Nb₂N (space group P-31m, #162), vacancy-mediated Ga diffusion, Nb-site substitutional–vacancy pair, vacancy also on the Nb site | r²SCAN (remark: not checked against measurements) | solute–vacancy binding energy (positive = attractive) 0.47 eV